Relaxed structures from a DFT study of Cl on As's site in Al8SbAs7 (F-43m)

They can include metastable forms and reference structures, such as a clean host or a free molecule. Learned potentials proposed many of the starting structures, and made any amorphous part.

A periodic cell (Al32As27ClSb4, charge +2), relaxed in r2SCAN with forces of up to 0.10 eV/Å left:
64
Lattice="0 11.485 0 -11.485 0 0 0 0 11.485" pbc="T T T"
Al -4.292 1.429 1.413
Al -1.417 4.304 1.417
Al -10.056 7.193 1.413
Al -7.18 10.068 1.417
Al -9.984 1.501 1.486
Al -7.23 4.255 1.461
Al -4.237 7.248 1.456
Al -1.48 10.005 1.48
As -8.609 0.002 2.86
As -2.855 0.017 2.855
As -11.483 2.877 2.86
As -5.759 2.862 2.851
As -8.622 5.726 2.852
As -2.853 5.779 2.853
As -11.468 8.63 2.855
As -5.707 8.631 2.854
Al -4.145 4.155 4.144
Al -7.327 7.336 4.15
Al -7.237 1.479 4.245
Al -10.007 4.25 4.245
Al -1.456 7.248 4.237
Al -4.238 10.03 4.238
Al -1.413 1.429 4.291
Al -10.056 10.072 4.292
As -11.476 0.009 5.737
Sb -5.735 0.01 5.735
As -8.611 2.875 5.722
Sb -11.476 5.752 5.735
As -2.855 8.632 5.707
As -2.852 2.863 5.759
Cl -5.798 5.693 5.795
As -8.622 8.633 5.759
Al -10.053 1.432 7.182
Al -4.245 1.479 7.236
Al -1.461 4.255 7.23
Al -10.006 7.241 7.237
Al -7.231 10.024 7.231
Al -1.417 10.068 7.18
Al -7.271 4.215 7.271
Al -4.148 7.338 7.329
As -8.61 0.014 8.61
As -2.86 0.002 8.609
As -11.471 2.876 8.61
As -5.722 2.874 8.611
As -2.852 5.726 8.622
As -8.611 5.764 8.611
As -11.483 8.626 8.609
As -5.76 8.633 8.623
Al -1.485 1.501 9.984
Al -4.245 4.249 10.006
Al -7.237 7.241 10.007
Al -9.986 10.002 9.986
Al -7.183 1.432 10.053
Al -10.053 4.303 10.053
Al -1.413 7.194 10.056
Al -4.292 10.072 10.056
Sb -11.474 0.014 11.474
As -5.737 0.009 11.476
As -8.609 2.876 11.471
As -2.86 2.877 11.482
As -11.477 5.748 11.476
Sb -5.734 5.751 11.477
As -8.609 8.626 11.483
As -2.855 8.63 11.468

A periodic cell (Al32As27ClSb4), relaxed in r2SCAN:
64
Lattice="0 11.485 0 -11.485 0 0 0 0 11.485" pbc="T T T"
As -8.597 2.889 0.013
As -2.855 2.894 0.004
As -8.592 8.63 0.005
Al -4.294 1.439 1.412
Al -1.412 4.319 1.412
Al -10.045 7.191 1.413
Al -7.166 10.073 1.412
Al -9.973 1.512 1.501
Al -7.231 4.256 1.497
Al -4.231 7.256 1.452
Al -1.469 10.017 1.469
As -2.849 0.027 2.85
As -2.834 5.783 2.834
As -11.459 8.636 2.85
As -5.703 8.651 2.834
As -5.73 2.884 2.871
As -0.003 2.894 2.856
As -8.599 5.758 2.873
As -8.592 11.482 2.855
Al -7.236 1.49 4.236
Al -4.166 4.233 4.165
Al -9.994 4.251 4.236
Al -7.243 7.314 4.174
Al -1.452 7.255 4.231
Al -4.231 10.033 4.23
Al -1.412 1.44 4.294
Al -10.046 10.073 4.294
Cl -5.555 5.941 5.55
As -11.465 0.021 5.747
Sb -5.737 0.005 5.737
As -8.637 2.848 5.67
As -2.872 2.884 5.728
Sb -11.48 5.749 5.737
As -8.601 8.613 5.728
As -2.834 8.652 5.702
Al -10.017 1.469 7.195
Al -4.236 1.49 7.236
Al -1.498 4.256 7.23
Al -9.995 7.251 7.235
Al -4.17 7.319 7.248
Al -7.231 9.988 7.23
Al -1.413 10.073 7.167
Al -7.885 3.601 7.884
As -5.67 2.848 8.638
As -0.013 2.89 8.596
As -8.638 5.815 8.638
As -2.873 5.759 8.6
As -5.728 8.614 8.602
As -0.004 8.63 8.592
As -8.596 11.473 8.596
As -2.855 11.482 8.592
Al -7.195 1.468 10.017
Al -1.502 1.514 9.972
Al -10.018 4.291 10.017
Al -4.235 4.251 9.994
Al -1.413 7.192 10.045
Al -7.236 7.251 9.995
Al -9.972 9.983 9.973
Al -4.294 10.073 10.046
Sb -11.459 0.027 11.458
As -5.746 0.021 11.465
As -11.465 5.74 11.465
Sb -5.737 5.749 11.48
As -2.849 8.636 11.459

A periodic cell (Al32As27ClSb4, atomic moments summing to 0.6 μB), relaxed in r2SCAN:
64
Lattice="0 11.485 0 -11.485 0 0 0 0 11.485" pbc="T T T"
As -2.855 2.887 0
As -8.598 8.631 0
Al -4.301 1.436 1.409
Al -1.415 4.318 1.415
Al -10.049 7.184 1.41
Al -7.167 10.071 1.415
Al -9.977 1.508 1.489
Al -7.228 4.257 1.486
Al -4.229 7.256 1.472
Al -1.478 10.007 1.478
As -2.841 5.761 2.841
As -5.723 8.645 2.84
As -8.599 0.001 2.855
As -2.854 0.026 2.854
As -5.728 2.876 2.853
As 0.001 2.887 2.855
As -8.607 5.758 2.856
As -11.46 8.63 2.854
Al -7.218 1.486 4.227
Al -4.206 4.242 4.207
Al -9.999 4.267 4.228
Al -7.24 7.281 4.209
Al -1.472 7.255 4.229
Al -4.229 10.015 4.229
Al -1.409 1.435 4.301
Al -10.05 10.075 4.301
Cl -5.561 5.942 5.557
As -11.473 0.011 5.74
Sb -5.732 0.004 5.731
As -8.64 2.845 5.672
As -2.853 2.875 5.728
Sb -11.482 5.753 5.731
As -8.61 8.632 5.729
As -2.841 8.645 5.722
Al -10.037 1.449 7.174
Al -4.227 1.485 7.218
Al -1.486 4.257 7.228
Al -10.001 7.258 7.218
Al -4.208 7.282 7.24
Al -7.228 10.001 7.228
Al -1.415 10.07 7.167
Al -7.765 3.72 7.766
As -8.599 0.005 8.599
As -2.854 0.001 8.599
As -5.671 2.846 8.639
As -11.481 2.886 8.598
As -8.64 5.814 8.64
As -2.856 5.758 8.607
As -5.729 8.632 8.61
As 0 8.631 8.599
Al -7.175 1.45 10.036
Al -1.489 1.508 9.977
Al -10.036 4.31 10.036
Al -4.228 4.267 9.999
Al -1.41 7.184 10.05
Al -7.218 7.257 10
Al -9.978 9.997 9.978
Al -4.301 10.075 10.05
Sb -11.469 0.017 11.468
As -5.741 0.012 11.472
As -8.599 2.887 11.481
As -11.472 5.744 11.473
Sb -5.732 5.753 11.483
As -2.854 8.631 11.461

A periodic cell (Al32As27ClSb4, charge -2), relaxed in r2SCAN with forces of up to 0.11 eV/Å left:
64
Lattice="0 11.485 0 -11.485 0 0 0 0 11.485" pbc="T T T"
As -8.607 8.634 0.028
As -8.578 2.953 0.061
Al -4.277 1.418 1.324
Al -1.413 4.334 1.416
Al -1.452 9.997 1.448
Al -7.157 10.063 1.429
Al -9.957 1.539 1.499
Al -9.976 7.161 1.493
Al -4.249 7.246 1.49
Al -7.212 4.32 1.578
As -2.799 0.065 2.797
As -5.711 2.782 2.772
As -11.44 2.939 2.857
As -2.884 5.729 2.883
As -11.468 8.614 2.855
As -5.692 8.679 2.85
As -8.611 11.473 2.852
As -8.403 5.891 3.062
Al -7.232 1.482 4.221
Al -4.168 4.034 4.181
Al -9.908 4.317 4.23
Al -1.49 7.247 4.245
Al -4.183 10.08 4.178
Al -1.321 1.415 4.274
Al -10.062 10.066 4.301
Al -6.774 7.422 4.725
Sb -5.733 0.006 5.733
As -8.655 2.822 5.675
As -2.761 2.773 5.712
Cl -5.602 4.767 5.661
Sb -11.473 5.757 5.74
As -2.863 8.669 5.684
As -8.63 8.703 5.76
As -11.458 11.479 5.76
Al -4.768 7.407 6.728
Al -10.055 1.504 7.208
Al -4.221 1.484 7.232
Al -1.578 4.315 7.218
Al -9.993 7.291 7.23
Al -1.438 10.051 7.156
Al -7.289 10.066 7.286
Al -7.926 3.553 7.93
As -3.06 5.888 8.405
As -0.056 2.952 8.583
As -8.624 5.845 8.621
As -0.029 8.628 8.604
As -5.766 8.689 8.618
As -2.854 11.469 8.606
As -8.65 0.054 8.65
As -5.671 2.823 8.659
Al -4.219 4.314 9.911
Al -1.501 1.536 9.954
Al -9.991 4.293 9.995
Al -1.5 7.159 9.975
Al -7.236 7.291 9.991
Al -9.992 9.979 9.987
Al -4.305 10.058 10.05
Al -7.208 1.508 10.052
As -2.851 2.936 11.445
As -5.759 11.482 11.449
Sb -11.461 0.054 11.46
As -11.463 5.753 11.461
Sb -5.739 5.758 11.466
As -2.861 8.614 11.468

A periodic cell (Al32As27ClSb4, charge -1, atomic moments summing to 0.2 μB), relaxed in r2SCAN with forces of up to 0.20 eV/Å left:
64
Lattice="0 11.485 0 -11.485 0 0 0 0 11.485" pbc="T T T"
As -8.593 2.946 0.035
As -8.611 8.622 0.016
Al -4.279 1.424 1.334
Al -1.417 4.325 1.416
Al -7.163 10.047 1.431
Al -9.966 1.524 1.485
Al -9.974 7.162 1.504
Al -4.248 7.238 1.495
Al -1.464 9.986 1.463
Al -7.224 4.324 1.563
As -2.804 0.071 2.803
As -5.73 2.786 2.776
As -8.619 11.467 2.847
As -11.438 2.928 2.853
As -2.891 5.714 2.89
As -11.473 8.607 2.865
As -5.689 8.672 2.853
As -8.408 5.886 3.06
Al -7.225 1.46 4.216
Al -4.191 4.033 4.191
Al -9.919 4.324 4.217
Al -1.496 7.237 4.247
Al -4.18 10.074 4.178
Al -1.335 1.425 4.279
Al -10.06 10.057 4.304
Al -6.75 7.445 4.753
As -8.676 2.798 5.674
As -2.776 2.786 5.729
Cl -5.667 4.796 5.673
Sb -11.472 5.755 5.732
As -2.857 8.671 5.686
As -11.472 11.471 5.748
Sb -5.735 11.477 5.733
As -8.631 8.702 5.777
Al -4.759 7.443 6.745
Al -10.095 1.469 7.187
Al -4.217 1.459 7.223
Al -1.563 4.324 7.223
Al -9.997 7.279 7.222
Al -1.434 10.045 7.162
Al -7.3 10.086 7.297
Al -7.647 3.771 7.647
As -3.061 5.886 8.407
As -0.037 2.944 8.591
As -8.618 5.803 8.616
As -0.017 8.623 8.611
As -5.779 8.702 8.627
As -2.848 11.467 8.617
As -8.662 0.084 8.661
As -5.674 2.798 8.675
Al -4.218 4.325 9.919
Al -1.486 1.524 9.966
Al -10.041 4.323 10.038
Al -1.505 7.161 9.973
Al -7.223 7.278 9.994
Al -9.998 9.988 9.997
Al -7.189 1.471 10.093
Al -4.306 10.057 10.058
As -2.856 2.928 11.437
Sb -11.473 0.032 11.473
As -11.477 5.772 11.476
Sb -5.735 5.756 11.473
As -2.865 8.608 11.471
As -5.75 11.473 11.469

A periodic cell (Al32As27ClSb4, charge +1, atomic moments summing to 0.2 μB), relaxed in r2SCAN:
64
Lattice="0 11.485 0 -11.485 0 0 0 0 11.485" pbc="T T T"
As -2.859 2.879 0.001
As -8.608 8.627 0.001
Al -4.294 1.436 1.42
Al -1.42 4.308 1.42
Al -10.049 7.191 1.42
Al -7.177 10.065 1.421
Al -9.98 1.505 1.492
Al -7.235 4.251 1.471
Al -4.233 7.253 1.466
Al -1.484 10.001 1.484
As -5.755 2.859 2.849
As -2.848 5.774 2.848
As -5.712 8.636 2.85
As -8.607 -0.001 2.859
As -2.856 0.022 2.856
As -0.001 2.879 2.859
As -8.626 5.731 2.85
As -11.463 8.629 2.856
Al -4.141 4.144 4.141
Al -7.338 7.34 4.146
Al -7.24 1.484 4.24
Al -10.001 4.246 4.24
Al -1.466 7.253 4.232
Al -4.233 10.02 4.233
Al -1.42 1.436 4.294
Al -10.049 10.065 4.294
As -11.473 0.012 5.733
Sb -5.735 0.007 5.735
As -8.61 2.876 5.725
Sb -11.479 5.752 5.735
As -2.849 8.637 5.712
As -2.85 2.859 5.755
Cl -5.81 5.683 5.805
As -8.626 8.635 5.755
Al -10.05 1.436 7.181
Al -4.24 1.484 7.24
Al -1.471 4.251 7.235
Al -10.002 7.246 7.24
Al -7.235 10.014 7.235
Al -1.421 10.065 7.177
Al -7.272 4.215 7.271
Al -4.144 7.342 7.338
As -8.609 0.017 8.61
As -2.859 -0.001 8.607
As -11.468 2.876 8.609
As -5.725 2.876 8.61
As -2.85 5.731 8.626
As -8.611 5.761 8.611
As -5.755 8.636 8.626
As -0.002 8.627 8.608
Al -1.491 1.505 9.98
Al -4.24 4.246 10.002
Al -7.24 7.246 10.002
Al -1.42 7.191 10.049
Al -9.982 9.996 9.982
Al -4.294 10.065 10.05
Al -7.181 1.435 10.05
Al -10.05 4.304 10.05
Sb -11.473 0.015 11.473
As -5.733 0.012 11.473
As -8.609 2.876 11.469
As -11.473 5.753 11.473
Sb -5.735 5.752 11.479
As -2.856 8.629 11.464

A periodic cell (Al32As27ClSb4, charge +2), relaxed in r2SCAN:
64
Lattice="0 11.485 0 -11.485 0 0 0 0 11.485" pbc="T T T"
As -11.468 5.739 0.004
Sb -5.721 5.703 0.037
As -8.603 8.605 0.01
Al -4.031 1.16 1.167
Al -7.366 4.307 1.434
Al -1.383 4.302 1.44
Al -10.048 7.174 1.431
Al -7.173 10.024 1.446
Al -10.013 1.476 1.495
Al -4.253 7.249 1.496
Al -1.466 9.958 1.485
As -2.833 5.758 2.844
As -11.477 2.866 2.876
Cl -6.019 2.852 2.888
As -8.626 5.748 2.909
As -11.46 8.608 2.878
As -5.745 8.604 2.877
As -8.63 11.46 2.853
As -2.839 11.46 2.905
Al -7.37 1.416 4.325
Al -1.39 1.43 4.311
Al -10.012 4.247 4.265
Al -7.171 7.187 4.315
Al -1.469 7.259 4.272
Al -10.054 10.037 4.333
Al -4.26 9.966 4.254
Al -4.029 4.576 4.583
Sb -5.725 0.019 5.723
As -8.606 8.606 5.746
As -11.478 11.479 5.749
As -2.838 2.837 5.768
As -8.629 2.889 5.766
Sb -11.482 5.744 5.753
As -5.759 5.761 5.779
As -2.872 8.619 5.755
Al -10.053 1.41 7.19
Al -7.173 4.296 7.204
Al -9.985 7.232 7.248
Al -4.294 7.192 7.208
Al -7.237 9.993 7.233
Al -1.42 10.045 7.181
Al -4.259 1.487 7.261
Al -1.465 4.257 7.269
As -11.46 2.864 8.619
As -5.745 2.865 8.622
As -8.603 5.731 8.622
As -2.865 5.745 8.628
As -11.481 8.609 8.618
As -5.745 8.605 8.622
As -8.605 11.481 8.621
As -2.871 11.471 8.608
Al -7.172 1.426 10.04
Al -1.468 1.47 9.968
Al -4.252 4.245 9.977
Al -7.233 7.213 10.014
Al -9.984 9.979 9.995
Al -4.294 10.019 10.035
Al -10.048 4.311 10.053
Al -1.413 7.168 10.058
As -8.628 2.832 11.478
As -2.832 2.897 11.469
As -2.864 8.598 11.481
As -5.759 11.448 11.466
Sb -11.482 11.472 11.483

A periodic cell (Al32As27ClSb4), relaxed in r2SCAN with forces of up to 0.10 eV/Å left:
64
Lattice="0 11.485 0 -11.485 0 0 0 0 11.485" pbc="T T T"
As -8.587 8.61 0.006
As -2.934 8.551 0
As -5.715 0.038 0.052
Sb -5.923 5.472 0.27
Al -3.973 1.292 1.297
Al -10.081 1.413 1.434
Al -1.362 4.32 1.422
Al -10.032 7.176 1.438
Al -4.331 7.152 1.485
Al -1.492 9.885 1.482
Al -7.179 10.054 1.455
Al -7.521 3.827 1.914
As -2.769 5.812 2.842
As -8.685 11.449 2.826
Cl -4.758 2.848 2.896
As -11.47 2.867 2.874
As -8.686 5.761 2.934
As -11.446 8.604 2.879
As -5.752 8.605 2.877
As -2.771 11.406 2.9
Al -7.505 1.874 3.869
Al -1.369 1.415 4.326
Al -10.081 4.309 4.328
Al -7.181 7.159 4.304
Al -1.492 7.322 4.274
Al -10.036 10.038 4.321
Al -4.326 10.054 4.259
Al -3.973 4.443 4.45
Sb -5.898 0.24 5.501
As -5.716 5.69 5.702
As -8.588 8.611 5.747
As -2.771 2.841 5.82
As -8.686 2.918 5.779
Sb -0.083 5.8 5.817
As -2.934 8.664 5.752
As -11.459 11.46 5.767
Al -10.037 1.422 7.189
Al -4.326 1.482 7.172
Al -7.178 4.287 7.173
Al -4.324 7.171 7.186
Al -1.449 10.049 7.178
Al -7.193 10.07 7.158
Al -1.492 4.26 7.34
Al -9.973 7.248 7.255
As -11.446 2.864 8.622
As -5.752 2.864 8.622
As -8.589 5.735 8.616
As -5.767 8.601 8.625
As -0.014 8.61 8.618
As -8.588 11.48 8.617
As -2.934 11.475 8.563
As -2.933 5.742 8.676
Al -1.492 1.469 9.905
Al -9.972 9.972 9.979
Al -7.181 1.437 10.069
Al -10.033 4.303 10.05
Al -4.332 4.257 10.074
Al -7.203 7.133 10.092
Al -1.447 7.169 10.058
Al -4.324 10.04 10.054
As -2.769 2.901 11.414
Sb -0.083 11.409 11.427
As -8.687 2.806 11.466
As -11.449 5.762 11.465

A periodic cell (Al32As27ClSb4, charge -2), relaxed in r2SCAN with forces of up to 0.13 eV/Å left:
64
Lattice="0 11.485 0 -11.485 0 0 0 0 11.485" pbc="T T T"
As -2.914 8.52 0.003
Sb -5.911 5.489 0.237
Al -3.532 0.614 0.638
Al -10.067 1.427 1.431
Al -1.419 4.31 1.423
Al -10.046 7.163 1.427
Al -7.227 10.053 1.408
Al -4.314 7.143 1.48
Al -1.541 9.945 1.474
Al -7.473 3.828 1.874
As -5.759 8.62 2.845
As -8.671 11.467 2.832
As -0.001 2.871 2.872
As -8.662 5.757 2.908
As -2.775 5.823 2.873
As -11.443 8.629 2.853
As -2.807 11.465 2.914
Cl -4.795 2.925 3.062
Al -7.404 1.895 3.812
Al -4.31 10.065 4.233
Al -1.415 1.432 4.335
Al -10.065 4.307 4.3
Al -7.178 7.172 4.293
Al -1.474 7.333 4.263
Al -10.032 10.05 4.31
Al -4.032 4.445 4.453
Sb -5.89 0.229 5.496
As -8.651 2.916 5.733
As -5.725 5.734 5.724
As -8.582 8.624 5.741
As -2.931 8.658 5.734
As -11.463 11.48 5.741
As -2.762 2.893 5.841
Sb -0.061 5.8 5.803
Al -10.038 1.438 7.149
Al -4.316 1.496 7.148
Al -1.46 10.068 7.147
Al -7.189 4.306 7.161
Al -4.332 7.197 7.195
Al -9.974 7.263 7.248
Al -7.165 10.06 7.162
Al -1.471 4.271 7.352
As -2.925 0.012 8.52
As -11.444 2.852 8.629
As -5.779 2.859 8.606
As -8.59 5.755 8.614
As -0.041 8.607 8.609
As -8.624 11.472 8.56
As -2.941 5.735 8.659
As -5.7 8.659 8.658
Al -1.537 1.474 9.949
Al -7.262 1.425 10.035
Al -10.048 4.321 10.042
Al -9.982 9.973 9.963
Al -4.331 4.236 10.064
Al -1.466 7.136 10.068
Al -7.173 7.162 10.062
Al -4.238 10.174 10.178
As -8.704 2.841 11.448
Sb -0.059 11.42 11.426
As -5.879 0.041 11.48
As -2.836 2.905 11.456
As -11.471 5.74 11.474
As -8.616 8.58 11.463

A periodic cell (Al32As27ClSb4, charge -1, atomic moments summing to 0.2 μB), relaxed in r2SCAN:
64
Lattice="0 11.485 0 -11.485 0 0 0 0 11.485" pbc="T T T"
As -5.726 0.015 0.036
As -8.591 8.599 0.003
As -2.928 8.556 0
Sb -5.919 5.484 0.259
Al -4.013 1.274 1.281
Al -10.07 1.422 1.44
Al -1.388 4.311 1.43
Al -10.035 7.164 1.44
Al -7.187 10.044 1.449
Al -4.323 7.153 1.484
Al -1.484 9.892 1.475
Al -7.493 3.822 1.919
As -8.681 11.447 2.827
Cl -4.744 2.844 2.9
As -11.476 2.865 2.877
As -8.671 5.755 2.93
As -2.776 5.811 2.858
As -11.443 8.602 2.878
As -5.75 8.604 2.876
As -2.77 11.406 2.883
Al -7.501 1.881 3.861
Al -1.387 1.415 4.327
Al -10.07 4.302 4.319
Al -7.18 7.159 4.311
Al -1.496 7.319 4.275
Al -10.04 10.039 4.32
Al -4.319 10.06 4.254
Al -4.013 4.46 4.468
Sb -5.897 0.246 5.496
As -5.726 5.705 5.726
As -8.586 8.618 5.749
As -8.681 2.914 5.78
As -2.769 2.859 5.821
Sb -0.067 5.803 5.808
As -2.936 8.661 5.751
As -11.462 11.462 5.764
Al -10.04 1.422 7.188
Al -4.319 1.488 7.167
Al -7.187 4.292 7.182
Al -4.335 7.169 7.188
Al -7.183 10.075 7.153
Al -1.457 10.051 7.175
Al -1.483 4.267 7.333
Al -9.968 7.251 7.257
As -11.443 2.865 8.625
As -5.75 2.865 8.623
As -8.591 5.739 8.627
As -5.758 8.607 8.62
As -0.018 8.609 8.617
As -8.587 11.478 8.609
As -2.935 11.476 8.566
As -2.928 5.742 8.67
Al -1.496 1.467 9.909
Al -9.969 9.969 9.977
Al -7.18 1.43 10.068
Al -10.035 4.302 10.063
Al -4.324 4.259 10.074
Al -7.192 7.14 10.086
Al -1.449 7.164 10.062
Al -4.334 10.039 10.057
As -2.778 2.884 11.416
Sb -0.068 11.418 11.425
As -8.671 2.812 11.472
As -11.461 5.751 11.476

A periodic cell (Al32As27ClSb4, charge +1, atomic moments summing to 0.2 μB), relaxed in r2SCAN with forces of up to 0.15 eV/Å left:
64
Lattice="0 11.485 0 -11.485 0 0 0 0 11.485" pbc="T T T"
As -11.466 5.739 0.003
Sb -5.729 5.701 0.04
As -8.596 8.604 0.008
As -2.869 8.599 -0.001
Al -4.033 1.179 1.195
Al -7.393 4.31 1.431
Al -1.398 4.306 1.436
Al -10.041 7.171 1.431
Al -7.168 10.03 1.441
Al -10.017 1.474 1.496
Al -4.248 7.239 1.501
Al -1.469 9.954 1.492
Cl -6.094 2.858 2.881
As -0.004 2.864 2.878
As -8.637 5.753 2.91
As -2.819 5.769 2.852
As -11.444 8.611 2.874
As -5.746 8.603 2.878
As -2.828 11.446 2.899
As -8.632 11.456 2.852
Al -7.38 1.421 4.32
Al -1.407 1.423 4.319
Al -10.016 4.246 4.268
Al -7.171 7.177 4.321
Al -1.463 7.263 4.262
Al -10.048 10.037 4.333
Al -4.253 9.97 4.253
Al -4.032 4.546 4.562
Sb -5.729 0.028 5.715
As -8.603 8.607 5.747
As -2.827 2.843 5.781
As -8.631 2.89 5.77
Sb -0.002 5.746 5.757
As -5.748 5.753 5.771
As -2.869 8.617 5.752
As -11.475 11.477 5.75
Al -10.048 1.409 7.19
Al -7.168 4.301 7.197
Al -9.981 7.23 7.249
Al -4.295 7.178 7.192
Al -7.229 9.995 7.232
Al -1.425 10.046 7.18
Al -4.252 1.489 7.257
Al -1.468 4.25 7.273
As -11.443 2.868 8.616
As -5.746 2.863 8.624
As -8.596 5.734 8.623
As -2.869 5.743 8.627
As -11.482 8.607 8.62
As -5.729 8.611 8.616
As -8.602 11.479 8.619
As -2.868 11.475 8.61
Al -7.171 1.421 10.049
Al -1.463 1.48 9.963
Al -4.247 4.24 9.986
Al -7.219 7.219 10.008
Al -9.981 9.978 9.997
Al -4.295 10.035 10.049
Al -10.041 4.311 10.055
Al -1.422 7.165 10.062
As -8.637 2.831 11.473
As -2.819 2.89 11.458
As -5.748 11.456 11.473
Sb -0.002 11.47 11.481

A periodic cell (Al32As27ClSb4, charge +2), relaxed in r2SCAN:
64
Lattice="0 11.485 0 -11.485 0 0 0 0 11.485" pbc="T T T"
As -11.474 5.73 0.003
Sb -5.72 5.7 0.04
As -8.606 8.592 0.01
Al -4.098 1.2 1.212
Al -7.369 4.288 1.416
Al -1.388 4.293 1.441
Al -10.052 7.163 1.431
Al -7.179 10.015 1.444
Al -10.02 1.466 1.496
Al -4.257 7.247 1.502
Al -1.479 9.964 1.482
Cl -6.016 2.765 2.81
As -2.826 5.761 2.846
As -11.48 2.861 2.879
As -8.619 5.732 2.904
As -11.465 8.609 2.871
As -5.747 8.603 2.88
As -8.641 11.445 2.852
As -2.854 11.465 2.903
Al -7.367 1.394 4.312
Al -1.397 1.425 4.309
Al -10.009 4.238 4.266
Al -7.171 7.18 4.312
Al -1.461 7.262 4.271
Al -10.061 10.027 4.332
Al -4.26 9.967 4.259
Al -3.983 4.61 4.623
Sb -5.731 0.014 5.728
As -8.608 8.598 5.743
As 0 11.472 5.747
As -2.837 2.831 5.777
As -8.618 2.877 5.755
Sb -11.481 5.741 5.754
As -5.759 5.757 5.781
As -2.872 8.614 5.755
Al -10.057 1.406 7.182
Al -7.171 4.284 7.202
Al -4.297 7.193 7.212
Al -7.24 9.986 7.233
Al -1.425 10.042 7.184
Al -4.266 1.482 7.265
Al -1.461 4.252 7.274
Al -9.982 7.225 7.251
As -11.465 2.854 8.623
As -5.748 2.858 8.627
As -8.603 5.72 8.621
As -2.865 5.742 8.629
As -5.748 8.602 8.626
As 0.001 8.602 8.617
As -8.614 11.474 8.614
As -2.877 11.467 8.612
Al -7.181 1.415 10.036
Al -1.48 1.464 9.978
Al -4.252 4.241 9.979
Al -7.234 7.203 10.014
Al -9.984 9.968 9.992
Al -4.302 10.021 10.041
Al -10.055 4.303 10.051
Al -1.418 7.166 10.062
As -8.642 2.82 11.47
As -2.848 2.889 11.48
As -2.873 8.596 11.483
As -5.77 11.446 11.468
Sb 0.001 11.464 11.477

A periodic cell (Al32As27ClSb4, charge +2), relaxed in r2SCAN with forces of up to 0.13 eV/Å left:
64
Lattice="0 11.485 0 -11.485 0 0 0 0 11.485" pbc="T T T"
Sb -5.698 5.739 0.006
Al -4.152 1.279 1.241
Al -7.357 4.338 1.367
Al -1.383 4.324 1.411
Al -10.039 7.188 1.404
Al -7.171 10.044 1.413
Al -10.013 1.5 1.472
Al -4.241 7.283 1.478
Al -1.475 10.001 1.461
Cl -5.935 2.765 2.738
As -2.815 5.793 2.822
As -11.454 8.639 2.841
As -8.631 11.475 2.823
As -2.853 0.019 2.875
As -11.476 2.89 2.853
As -8.603 5.758 2.884
As -5.736 8.637 2.853
Al -10 4.264 4.237
Al -1.445 7.29 4.247
Al -4.242 9.995 4.232
Al -7.354 1.4 4.301
Al -1.391 1.452 4.285
Al -7.155 7.211 4.286
Al -10.053 10.056 4.306
Al -3.983 4.634 4.588
As -11.475 0.016 5.721
Sb -5.709 0.035 5.711
As -8.604 2.905 5.726
Sb -11.466 5.767 5.73
As -8.595 8.628 5.714
As -2.857 8.64 5.729
As -2.825 2.866 5.751
As -5.75 5.787 5.757
Al -10.049 1.434 7.159
Al -4.25 1.518 7.242
Al -7.16 4.314 7.178
Al -1.448 4.283 7.249
Al -4.286 7.225 7.187
Al -9.972 7.26 7.223
Al -7.228 10.01 7.209
Al -1.415 10.073 7.159
As -8.604 0.016 8.584
As -2.863 0.016 8.589
As -11.457 2.884 8.604
As -5.737 2.89 8.603
As -8.595 5.752 8.593
As -2.852 5.774 8.6
As -11.475 8.633 8.592
As -5.736 8.633 8.606
Al -7.171 1.439 10.007
Al -1.474 1.496 9.965
Al -10.042 4.335 10.027
Al -4.233 4.271 9.952
Al -7.226 7.233 9.986
Al -1.411 7.199 10.036
Al -9.976 9.999 9.967
Al -4.291 10.06 10.02
As -8.625 2.846 11.445
As -5.761 11.48 11.446
Sb -11.475 0.005 11.457
As -2.85 2.914 11.466
As -11.466 5.762 11.459
As -8.599 8.621 11.468
As -2.861 8.632 11.457

A periodic cell (Al32As27ClSb4, charge +1, atomic moments summing to 0.2 μB), relaxed in r2SCAN with forces of up to 0.18 eV/Å left:
64
Lattice="0 11.485 0 -11.485 0 0 0 0 11.485" pbc="T T T"
Sb -5.758 5.694 0.024
Al -4.127 1.233 1.241
Al -7.42 4.292 1.407
Al -1.428 4.299 1.416
Al -10.067 7.161 1.412
Al -7.197 10.022 1.417
Al -10.05 1.463 1.474
Al -4.276 7.235 1.482
Al -1.504 9.951 1.472
Cl -6.101 2.788 2.794
As -2.843 5.77 2.831
As -8.666 11.443 2.829
As -0.031 2.855 2.858
As -8.659 5.74 2.89
As -11.474 8.605 2.851
As -5.774 8.598 2.859
As -2.864 11.446 2.877
Al -10.044 4.238 4.248
Al -1.485 7.256 4.243
Al -4.277 9.963 4.235
Al -7.411 1.395 4.302
Al -1.438 1.416 4.3
Al -7.195 7.167 4.301
Al -10.079 10.026 4.311
Al -4.046 4.545 4.546
Sb -5.754 0.016 5.699
As -8.654 2.88 5.745
Sb -0.023 5.74 5.743
As -8.63 8.598 5.723
As -2.894 8.608 5.733
As -0.018 11.47 5.729
As -2.853 2.837 5.767
As -5.769 5.746 5.752
Al -10.078 1.403 7.17
Al -4.279 1.483 7.238
Al -7.192 4.293 7.173
Al -10.005 7.225 7.231
Al -4.324 7.174 7.176
Al -7.259 9.985 7.212
Al -1.453 10.04 7.16
Al -1.492 4.242 7.256
As -11.472 2.86 8.603
As -5.774 2.856 8.604
As -8.624 5.723 8.601
As -2.897 5.735 8.606
As -5.76 8.608 8.601
As -0.026 8.6 8.599
As -8.63 11.473 8.598
As -2.898 11.466 8.591
Al -1.498 1.471 9.949
Al -7.198 1.41 10.03
Al -4.275 4.235 9.968
Al -10.069 4.306 10.037
Al -7.248 7.208 9.987
Al -1.451 7.158 10.04
Al -10.008 9.969 9.975
Al -4.323 10.031 10.034
As -2.858 2.879 11.448
As -8.669 2.82 11.45
As -0.011 5.732 11.469
As -8.624 8.594 11.471
As -2.897 8.592 11.463
As -5.773 11.455 11.462
Sb -0.034 11.457 11.457
